amorphous Ta2O5 surface bearing 4.7 OH groups per nm², reaction C4H12NOSi* + H2 → C4H13NOSi + H* at a full inhibitor layer of bis(dimethylamino)dimethylsilane (bound by SiMe2(NMe2)2 + H* → SiC4H12N* + C2H7N; 3.1 per nm²), 1.27 nm² cell | ωB97M-V//r²SCAN+rVV10 (remark: r2SCAN+rVV10 missed its lab check on layers' densities and losses; one patch of a glass that a learned potential made; the slab has a lower form) | reaction energy from the separated reactants to the adsorbed products 1.33 eV | reaction energy from the separated reactants to the separated products 2.42 eV | energy cost of desorbing the volatile by-product 1.08 eV
the reaction N2H4* → 2 NH2* on Mo(110) precovered with 3.6 Br per nm², 1.12 nm² cell | optB88-vdW//rev-vdW-DF2 (remark: not checked against measurements) | energy of reaction with all species adsorbed separately -2.61 eV
amorphous 1:4:1 indium-gallium-zinc oxide, O atom (neighbours Ga at 1.86 Å (which has 4 O), Ga at 2.02 Å (6 O), Ga at 2.13 Å (5 O), Ga at 2.20 Å (4 O); 2.82 Å from the defect) at an O vacancy holding two H (charge 0; as two H on metals; the missing O was bonded to 1 In and 2 Ga; nearest metals Ga at 2.1 Å, Ga at 2.4 Å, In at 2.5 Å, Ga at 2.9 Å and Ga at 3.3 Å) | DFT-r2SCAN (remark: not checked against measurements; a learned potential made the glass; with the core hole its sign may differ) | O 1s binding energy shift in the initial-state approximation, relative to the O mean in the pristine film 0.05 eV | defect-induced initial-state shift in the O 1s binding energy of the same atom 0.58 eV
non-crystalline InGaZnO4, Zn atom (bonded to 4 O; 2.52 Å from the defect) at an O vacancy holding two H (charge +2; as one H on metal and a hydroxyl; the missing O was bonded to 3 In and 1 Ga; nearest metals In at 2.1 Å, In at 2.2 Å, Ga at 2.3 Å, In at 2.4 Å and Ga at 3.4 Å) | DFT-r2SCAN (remark: not checked against measurements; a learned potential made the glass; without the cell's charged background, about 0.2 eV higher per unit of positive charge; with the core hole its sign may differ) | Zn 1s binding energy shift in the initial-state approximation, relative to the Zn mean in the pristine film -0.07 eV | defect-induced initial-state shift in the Zn 1s binding energy of the same atom -0.19 eV
free pair of neutral carbon and bromine atoms, lowest electronic state found | scalar-relativistic r²SCAN | E(HOMO) at a distance of 1.5 Å -4.37 eV | E(HOMO) at a distance of 1.6 Å -4.70 eV
Sn on Ga's site with added F near the interface of amorphous Al2O3 on amorphous InGaZnO4, 0.6 Å into the amorphous InGaZnO4 from interface 1 | DFT-HSE06 (remark: one site in one model) | net spin magnetic moment in charge state 0 0.00 Bohr magnetons
reaction TiCpCl2* + AlH(CH3)2Cl* → Ti(CH3)CpCl2* + AlH(CH3)Cl* on Al-terminated Al3Ti(110) | harmonic transition-state theory on rev-vdW-DF2 (remark: this method missed its lab check on barriers; a much lower path may exist) | log10 of the forward rate constant in s⁻¹ at 200 °C, per site at unit coverages -8.7 | log10 of the forward rate constant in s⁻¹ at 300 °C, per site at unit coverages -4.9 | log10 of the forward rate constant in s⁻¹ at 400 °C, per site at unit coverages -2.3 | log10(k_rev/s⁻¹) at 300 °C, per site at unit coverages 0.0
Pt3O4 [Pm-3n] | rev-vdW-DF2 (remark: not checked against measurements; open d shells are described poorly without a U) | formation energy per atom -0.54 eV per atom [experiment: Pt3O4 (phase not stated): formation enthalpy -39 kcal/mol (298 K)]
moly disilicide [I4/mmm], point defect Zr(Si) | DFT-PBEsol (remark: not checked against measurements) | formation energy relative to the most stable Zr site in the extreme Mo-rich limit, where a native defect has zero formation energy 0.00 eV | formation energy relative to the most stable Zr site in the extreme Si-rich limit, where a native defect has zero formation energy 5.97 eV | formation energy above that of the most favorable Zr site, for chemical potentials at the middle of their allowed range 1.66 eV
a free-standing (001) film of 8 cation layers cut from polar orthorhombic (Pca21) HfO2, polar axis c, with 2 H2O taken up on each face per 26 Å² cell, faces named by its polarization as cut | r²SCAN+rVV10 (remark: this method missed its lab check; the film left that phase as it relaxed, and what it became depends on the search; rough, as the bare film leaves this phase) | adsorption energy per H2O relative to the bare film (negative if favorable) -1.602 eV
ilmenite-structured CaZrO3, stress-free | DFT-PBEsol (remark: not checked against measurements; the ilmenite-type cell's phonons weren't tested) | total energy with respect to the perovskite phase 65.4 meV per formula unit
gaseous SbF2 | ωB97M-V//PBE0-D3(BJ) | ground-state spin multiplicity 2
α-quartz silicon(IV) oxide, (Ga(Si) + N(O)) complex, charge 0, spin 1, about C1 symmetry, nucleus: O with 2 Si at 1.59 to 1.62 Å, 2.63 Å from the atom with the most spin | r²SCAN on HSE06 geometries | ¹⁷O NQCC -4.82 MHz | ∫(ρ↑ − ρ↓) dV over the atom's Voronoi cell 0.038 electrons
bare (110) face of RuAl, S atom (bonded to 2 H, and to 2 Ru of the surface) of intact adsorbed H2S, coverage 1.00 per nm² | r²SCAN ΔSCF on r²SCAN+rVV10 geometries (remark: its lab check passed, but had no case like this; at best metastable, as a reacted form is lower) | S 2p3/2 core-electron binding energy (CEBE) from EF on a scale anchored to one measured line 164.29 eV
disilicon dinitride oxide [Cmc21], point defect Ti(Si), charge -1, spin 1/2, about C1 symmetry, nucleus: O with 1 Si at 1.59 Å and 1 Ti at 1.84 Å, 1.84 Å from the atom with the most spin | r²SCAN on HSE06 geometries (remark: in a test radical the isotropic part was over 25% off the all-electron value) | a_iso(¹⁷O) 5.23 MHz | electron–nuclear dipolar coupling constant T for ¹⁷O (A∥ = A_iso + 2T) 1.43 MHz
elementary step C2H2_ad → 2 CH_ad on Rh(111) with an I precoverage of 4.0 × 10¹⁴ atoms/cm², 1.01 nm² cell | RPBE//rev-vdW-DF2 (remark: any barrier to entering the layer is left out; only an estimate, as no saddle converged) | ETS relative to the gas-phase reactant -0.81 eV